Computed values

1. a-InGaZnO₄ (cooling rate 3 K/ps), O atom (bonded to 1 Ga and 2 Zn at 1.82 to 1.96 Å), no defects, quench #1: LAK on r²SCAN geometries (remark: such values missed their lab check; a learned potential made the glass) quadrupole coupling C_Q of ¹⁷O -4.10 MHz